DFT results

Crystal  Case  Theory  Cl-Al Mayer bond order (extra bond between the reactants)  Hirshfeld charge of the first reactant fragment [e]
product-side complex on the gas-phase ligand-exchange pathway from InHCl2 + AlH3 to InH2Cl + AlH2Cl  2S+1 = 1  ωB97X-D3(BJ)  0.78  0.01